Simulation summary

| Crystal | Space group | Case | Functional | Remark | Result |
|---|---|---|---|---|---|
| BeTlSbCl6 | P3 | sheet, 1 layer | EV93 | - | mh* (harmonic average over directions) 2.953 mₑ |
| tetragonal Tl2ZnSiTe4 | I-42m | - | DFT-LDA | - | mh* (harmonic average over directions) 0.540 mₑ |
| monoclinic CaPb2Br6 | C2/m | two-dimensional (2D) nanosheet, 1 layer | DFT-LDA | - | mh* (harmonic average over directions) 1.249 mₑ |
| tetragonal GaAl4As4Sb | I-4m2 | - | DFT (PBEsol) | - | mh* (harmonic average over directions) 0.190 mₑ; Hill shear modulus 37.05 GPa; Hill-averaged Young's modulus 93.88 GPa; single-crystal elastic constant C11 124.5 GPa; single-crystal elastic constant C12 27.25 GPa |
| cubic Cs4ClF3 | Pm-3m | - | DFT (PBEsol) | - | mh* (harmonic average over directions) 1.758 mₑ; Hill shear modulus 8.80 GPa; Hill-averaged Young's modulus 23.01 GPa; max. Γ phonon freq. (computed cell) 185.6 cm⁻¹; Voigt-Reuss-Hill Poisson ratio ν_VRH 0.307; longitudinal wave velocity of the polycrystalline aggregate 2.756 km s⁻¹ |
| monoclinic Ba2SrMg3O6 | C2 | - | DFT (PBEsol) | doubtful | mh* (harmonic average over directions) 3.190 mₑ |
| monoclinic CoFCl | P21/m | two-dimensional (2D) nanosheet, 1 layer | r2SCAN meta-GGA | - | mh* (harmonic average over directions) 5.260 mₑ; largest local magnetic moment (spin contribution) 2.634 μ_B |
| CdMgZn4O6 | Cm | - | DFT-LDA | - | mh* (harmonic average over directions) 0.467 mₑ |
| orthorhombic RbKMgSnTe4 | I222 | - | HSE06 hybrid DFT | - | mh* (harmonic average over directions) 0.674 mₑ; mixing enthalpy with respect to I-42m K2MgSnTe4 and I-42m Rb2MgSnTe4 1.896 meV per atom |
| triclinic CoIr3Sb4P4 | P1 | - | r2SCAN meta-GGA | doubtful | mh* (harmonic average over directions) 0.427 mₑ |
| triclinic Al7P4SbAs2 | P1 | - | r2SCAN meta-GGA | - | mh* (harmonic average over directions) 0.339 mₑ; Hill shear modulus 46.73 GPa; Hill-averaged Young's modulus 117.4 GPa; mixing enthalpy with respect to R3 Al7P4Sb3 and R3 Al7P4As3 6.031 meV per atom; Voigt-Reuss-Hill Poisson ratio ν_VRH 0.257; empirically predicted hardness HV 7.056 GPa |
| tetragonal Zr2FePtSb2 | I-42d | - | DFT (PBEsol) | - | mh* (harmonic average over directions) 1.155 mₑ |
| trigonal RbCdInBr6 | P312 | - | DFT (PBEsol) | doubtful | mh* (harmonic average over directions) 3.771 mₑ |
| monoclinic Hf2ZrSnS8 | C2/m | - | r2SCAN+D3(BJ)-ATM+SOC | - | mh* (harmonic average over directions) 0.870 mₑ |
| triclinic Ca2MoN3 | P-1 | - | vdW-DF-C09 | doubtful | mh* (harmonic average over directions) 1.448 mₑ |
| tetragonal BeCN2 | I-4m2 | - | r2SCAN meta-GGA | doubtful | mh* (harmonic average over directions) 0.759 mₑ |